Simulation summary

(01-13)-oriented C1 Y3 surface (P-3m1, No. 164)
functional: r2SCAN+D4
surface energy: 1.09 J/m²

TaNi2Ru (Cmcm), (010) surface
functional: r2SCAN
surface energy: 2.57 J/m²

Ag2PbHgSe2S2 (C2), (001) surface
functional: r2SCAN+rVV10
remark: perhaps lowered by a distortion
surface energy: 0.40 J/m²

(0001)-oriented Bi6 O12 V1 surface (R-3, No. 148)
functional: r2SCAN
remark: perhaps lowered by a distortion
surface energy: 0.19 J/m²

(201)-oriented Ge2 Ti3 surface (P4/mbm, No. 127)
functional: r2SCAN
surface energy: 1.80 J/m²

La3Zn11 (Immm), (101) surface
functional: r2SCAN+rVV10
surface energy: 1.33 J/m²

sudburyite (PdSb) (P6_3/mmc, No. 194), (10-10) slab
functional: r2SCAN
surface energy: 0.74 J/m²

(231)-oriented Co4 Cr1 surface (I4/m, No. 87)
functional: r2SCAN
surface energy: 2.38 J/m²